Calculated properties

clean NiAl(110) slab, intact adsorbed Si(OEt)4, coverage 1.08 per nm² by r2SCAN on r2SCAN+rVV10 geometries (remark: partly dissociated, with a bond stretched by over 18%) => Φ_(surface+adsorbate) 3.40 eV
fully oxygen-covered TiN(111), with the O adatoms extending the N sublattice and a third of them carrying H, intact adsorbed HfCl4, coverage 1.08 per nm² by r2SCAN on r2SCAN+rVV10 geometries (remark: an idealized termination) => Φ_(surface+adsorbate) 5.52 eV
bare (110)-oriented molybdenum surface, adsorbed product of the step EtSH → SEt* + H* (EtSH dissociates at a bond to H), coverage 0.89 per nm² by r2SCAN on r2SCAN+rVV10 geometries (remark: the product may have lower forms) => Φ_(surface+adsorbate) 3.91 eV
bare (0001)-oriented ruthenium surface, intact adsorbed tBuCOOH, coverage 0.99 per nm² by r2SCAN on r2SCAN+rVV10 geometries => Φ_(surface+adsorbate) 4.07 eV